{"formula": "BaN3Cl", "sg": "P2_1/m", "xc": "PET-MAD-S 1.6 (machine-learned potential)", "energy of formation [eV per atom]": -1.13}
{"formula": "Ta4Pt", "sg": "I4/m", "case": "neutral Pt vacancy, 25-atom cell, Ta-rich", "xc": "BEEF-vdW", "remark": "doubtful: it includes the strain energy of another functional's geometry", "defect formation energy [eV]": 2.57}
{"formula": "ZnCuO2", "sg": "P4/mmm", "xc": "vdW-DF-C09", "density of states within about 0.4 eV of the Fermi level [states/eV per atom]": 0.359, "energy of mixing from ZnO and CuO in the Fm-3m structure [meV/atom]": -11.70, "Poisson's ratio (Hill average)": 0.341, "longitudinal speed of sound in a polycrystal [km/s]": 6.605, "transverse speed of sound in a polycrystal [km/s]": 3.241, "elastic Debye temperature [K]": 513.4}
{"formula": "Pt2Si3", "sg": "P6_3/mmc", "case": "Re_Pt center, x_Re = 6.25%", "xc": "HSE06", "density of states within about 0.4 eV of the Fermi level [states/eV per atom]": 0.225}
{"formula": "Au2AgZn", "sg": "P4/mmm", "xc": "SCAN+rVV10", "density of states within about 0.2 eV of the Fermi level [states/eV per atom]": 0.262, "mean Fermi velocity [10⁵ m/s]": 10.77}
{"formula": "CuAg3Nb4O12", "sg": "P1", "xc": "r2SCANh", "remark": "doubtful: it includes the strain energy of another functional's geometry", "energy of mixing from CuNbO3 and AgNbO3 in the P21/c structure [meV/atom]": 17.92}
{"formula": "InGaSb2", "sg": "Pmc21", "case": "(110) surface, 11.6 Å film", "xc": "r2SCAN", "ionization potential [eV]": 4.70}
{"formula": "Hf5Nb3CN7", "sg": "Pm", "case": "neutral C_i center, 32 atoms per supercell", "xc": "r2SCAN", "density of states within about 0.4 eV of the Fermi level [states/eV per atom]": 0.313}